Simulation summary

BaIrNiAs2 (I-4m2)
functional: r²SCAN+rVV10
enthalpy of formation: -0.7 eV/atom

Bi₃Sn₂Au (Cc)
functional: r2SCAN
enthalpy of formation: 0.1 eV/atom

Mg2Zn2SnGeO8 (C2/m)
functional: MS0
remark: doubtful: it includes the strain energy of another functional's geometry
enthalpy of formation: -2.1 eV/atom

YInSc₂N₄ (Cmmm)
functional: r²SCAN+SOC
remark: doubtful: it includes the strain energy of another functional's geometry
enthalpy of formation: -1.5 eV/atom

Mo₃TiS₄Te₄ (P3m1)
functional: rVV10
enthalpy of formation: -0.6 eV/atom

AlTe (R3̄m)
functional: rev-vdW-DF2
enthalpy of formation: -0.4 eV/atom

Al₂SrP₂ (P6₃/mmc)
functional: PBEsol
enthalpy of formation: -0.7 eV/atom

Cu₂Au₃Zr₃ (P6̄2m)
functional: r2SCAN
enthalpy of formation: -0.4 eV/atom